Calculated properties

Q: What does PBEsol at r²SCAN's lattice give for Ge on Y's site next to Si on Y's site in cubic Y2O3 in Ia-3 (charge +2, C1 symmetry)?
A: The mean distance from Si to 4 O neighbours (for the defect's Si) is 1.697 Å.